Rb2MnH4 (I4/mmm)
functional: GGA-PBEsol
remark: not the ground state; without LO-TO splitting
ω_max(Γ): 1102 cm^-1

Zr4CrCN4 (I4mm, tetragonal)
functional: SevenNet-l3i5 (machine-learned potential)
remark: without LO-TO splitting
ω_max(Γ): 593 cm^-1

SrLi2Ni (Cmcm, orthorhombic)
functional: GGA-PBEsol
remark: without LO-TO splitting
ω_max(Γ): 366 cm^-1

CaMnAl6 (P4/mmm, tetragonal)
functional: DFT-LDA
remark: without LO-TO splitting
ω_max(Γ): 396 cm^-1

beta-brass (CuZn) (Pm-3m), +1.5% biaxial strain in the (111) plane, other dimensions held
functional: PET-OMAD-S (machine-learned potential)
remark: without LO-TO splitting
ω_max(Γ): 201 cm^-1

naphthalene (C10H8), under an applied pressure of 1.5 GPa
functional: r2SCAN+D3(BJ)
remark: without LO-TO splitting
ω_max(Γ): 3211 cm^-1

C3H6NSb (C2/c, monoclinic), under an applied pressure of 1 GPa
functional: MACE-MPA-0+D3(BJ) (machine-learned potential)
remark: doubtful: it relaxed to a cell whose proportions differ from the given one's by over 8%; without LO-TO splitting
ω_max(Γ): 3130 cm^-1

SrTaSbO6 (P312)
functional: MACE-MPA-0 (machine-learned potential)
remark: without LO-TO splitting
ω_max(Γ): 709 cm^-1

MgZn3Se4 (P-4m2, tetragonal)
functional: GGA-PBEsol
remark: without LO-TO splitting
ω_max(Γ): 329 cm^-1

Lu4Co2NiZn (R-3m, rhombohedral)
functional: GGA-PBEsol
remark: without LO-TO splitting
ω_max(Γ): 171 cm^-1

GaAlPSb (P3m1, trigonal), shear strain of +1.12% between the [0001] and [11-20] directions
functional: DFT-LDA
remark: without LO-TO splitting
ω_max(Γ): 423 cm^-1

KAuS2O8 (P-1, triclinic)
functional: MACE-MPA-0 (machine-learned potential)
remark: without LO-TO splitting
ω_max(Γ): 1208 cm^-1